| crystal | case | functional | remark | stable charge across the gap of In0.5Ga0.5As [e] |
|---|---|---|---|---|
| As dangling bond (backed by one Al, one Ga and one In) with added F near the interface of Al2O3 on As-terminated In0.5Ga0.5As(001) | in the In0.5Ga0.5As, 1.1 Å away from interface 1 with Al2O3, top (001) face, arsenic termination | DFT-r2SCAN | one site in one model; shallow levels aren't counted; a lower structure may be missing; the passivant doesn't stay bonded at the defect; the defect moves or rebonds away from this site | 0.00 |